At the PBEsol level, NbWMoSi6 (Fmm2) shows a near-Fermi-level density of states (DOS, window half-width ≈ 0.2 eV) of 0.290 states/eV per atom, a G_Hill of 165.7 GPa, a Hill Young's modulus EH of 393.8 GPa, a Voigt-Reuss-Hill Poisson ratio ν_VRH of 0.188, a longitudinal sound velocity vl (polycrystalline) of 7.686 km/s and a shear sound speed (polycrystalline) of 4.765 km/s.